Computed values

BaSrGe3 (barium strontium germanide) (Cmcm), (001) surface, t_film = 6.3 Å; hybrid DFT (HSE06); WF: 3.22 eV
D022 titanium trialuminide, substitutional vanadium on the Ti site, site fraction 1/9; DFT (PBEsol); lattice constant a: 3.805 angstrom; c-axis lattice parameter: 8.531 angstrom; average distance from the dopant site to its 12 nearest neighbors: 2.784 angstrom; relative change in volume per atom: -0.846 %
CaPtH4 (calcium platinum hydride) (Immm); HISS; theoretical band gap Eg: 2.24 eV
intermetallic Cu2Al3 (P-3m1), substitutional Na on the Al site (Na(Al)) (11-fold site), site fraction 1/27; hybrid DFT (HSE06); density of states N(E) averaged over approximately EF ± 0.4 eV: 0.217 states/eV per atom